Calculated properties

hexagonal KAu2In3 in P6/mmm | GGA-PBEsol | V/N 24.9 Å^3/atom
rhombohedral Ga4BiSb3 in R3m | Meep, on r2SCAN | wire-grid extinction ratio (ER) at λ = 365 nm 56.0 dB | wire-grid transmittance T at λ = 365 nm 58 %